According to r²SCAN+rVV10, CuIrTe2 in Pnnm has a formation energy of 0.0 eV per atom. According to DFT-r2SCAN, Sc2NbAlC2 in P6_3/mmc has a volume of 15 Å³ per atom. According to r²SCAN+U+rVV10, NiSe2O7 in P2_1 has a largest atomic moment of 1.72 μB, a magnetisation of 0.00 T and a lead of parallel spins over the best other order of -7 meV per magnetic atom. At the an optimally tuned hybrid (PBE-based) level, Na6(BO4)(BO3) in P-1 shows a computed excess of the least direct gap over the band gap, by the optimally tuned hybrid of 0.13 eV, a tuned share of exact exchange at short range of 41.8 % and a spread of the Wannier function that it's tuned on of 1.72 Å². At the DFT-r2SCAN level, a Mn3B(041) slab in Cmcm shows a work function of 4.0 eV. At the r²SCAN+rVV10 level, a Ta2HgC(10-10) slab in P6_3/mmc shows a work function of 4.4 eV. According to rev-vdW-DF2, Al2Te5 in C2/m has a density of 5.11 g/cm³. At the r²SCAN+rVV10 level, W(NH3)O3 in Pc shows a formation energy of -1.4 eV per atom.